Computed values

Crystal	Space group	System	Method	Volume [Å³ per atom]
BaMgAg2P2O8	P-3	-	DFT (r2SCAN)	12.5
MgPb3SnTe5	R-3m	R3m order with 14% unlike pairs	MACE-MPA-0 (machine-learned potential)	33.2
monoclinic Cd₃Hg₂ZnTe₆	Cm	-3% (001) biaxial strain	DFT-PBEsol	32.1
Y3IrAl3SnGe	P-6	-	MACE-MPA-0 (machine-learned potential)	21.0